Q: What does r²SCAN ΔSCF on r²SCAN+rVV10 geometries give for a surface Ru atom (bonded to 9 Ru, and to Ti of the adsorbate; level with the adsorbate-free surface's top heavy atom) beside the adsorbed product of the step TiCl4 → TiCl3* + Cl* on adsorbate-free Ru(0001) (coverage 0.99 per nm²) (remark: its lab check passed, but had no case like this; the product may have lower forms)?
A: The binding energy E_b of the ruthenium 3d5/2 level with respect to the Fermi energy after calibration to one experimental line is 279.59 eV, the Ru 3d5/2 binding energy shift relative to the substrate peak is -0.40 eV, the initial-state term of ΔE_B(Ru 3d5/2) relative to the substrate line is -0.66 eV and the core-hole screening contribution to the Ru 3d5/2 BE shift relative to the substrate signal is 0.26 eV.